DFT-r2SCAN predicts that Y2Fe3B6 (Cmmm) has a maximum spin moment within an atomic sphere of 2.26 μB.
r2SCAN+rVV10 gives Cd(BrO3)2·2H2O (P212121) an electron effective mass m* of 2.70 m0.